Formula, Symmetry, Theory, Remark, Result
cubic ordered Rb1.5Li0.5O, Pn-3m, MACE-MPA-0 (machine-learned potential), without LO-TO splitting, top optical phonon 300 cm-1
orthorhombic FePtNi2, Pmmm, r²SCAN+rVV10, -, net moment 1.22 μB/atom